1. gaseous SiCl3(OPh), name: trichloro(phenoxy)silane: G0W0@ωB97X-D3(BJ)//ωB97X-D3(BJ) binding energy of occupied level 1 (counted from the highest, with levels of like energy grouped) 9.2 eV, binding energy of occupied level 2 (counted from the highest, with levels of like energy grouped) 9.6 eV, binding energy of occupied level 3 (counted from the highest, with levels of like energy grouped) 11.7 eV, binding energy of occupied level 4 (counted from the highest, with levels of like energy grouped) 11.9 eV, binding energy of occupied level 5 (counted from the highest, with levels of like energy grouped) 12.2 eV, binding energy of occupied level 6 (counted from the highest, with levels of like energy grouped) 12.5 eV
2. gaseous HfCl4(PMe3), name: tetrachloro(trimethylphosphine)hafnium: G0W0@ωB97X-D3(BJ)//ωB97X-D3(BJ) (remark: not checked against measurements) binding energy of occupied level 1 (counted from the highest, with levels of like energy grouped) 9.8 eV, binding energy of occupied level 2 (counted from the highest, with levels of like energy grouped) 11.1 eV, binding energy of occupied level 3 (counted from the highest, with levels of like energy grouped) 11.6 eV, binding energy of occupied level 4 (counted from the highest, with levels of like energy grouped) 12.2 eV, binding energy of occupied level 5 (counted from the highest, with levels of like energy grouped) 12.6 eV, binding energy of occupied level 6 (counted from the highest, with levels of like energy grouped) 12.8 eV